Computed values

We ran DD-PBE0 on HSE06 geometries on the complex formed by F incorporated on the O sublattice and a Zn-site vacancy (F_O–V_Zn) in ZnO (charge 0, spin 1/2, about C1 symmetry, nucleus: Zn with 4 O at 1.94 to 2.00 Å, 2.0 Å from the atom with the most spin, the higher in isotropic coupling's size of 2 such) (remark: the isotropic part lacks core polarization) and found that its ⁶⁷Zn Fermi contact parameter a is -19.6 MHz and its ⁶⁷Zn dipolar hyperfine coupling T (A∥ = a_iso + 2T) is -1.93 MHz.
We ran DFT-HSE06 on the complex formed by a H interstitial defect and the O self-interstitial (H_i–O_i) in InGaZnO4 in P2/m, No. 10 (Ga and Zn ordered in rows, charge 0, spin 1/2, about C1 symmetry, nucleus: Zn with 5 O at 1.96 to 2.05 Å, 2.05 Å from the atom with the most spin) (remark: this charge is never the stable one; the isotropic part lacks core polarization) and found that its ⁶⁷Zn Fermi contact parameter a is -19.5 MHz and its ⁶⁷Zn dipolar hyperfine coupling T (A∥ = a_iso + 2T) is 0.96 MHz.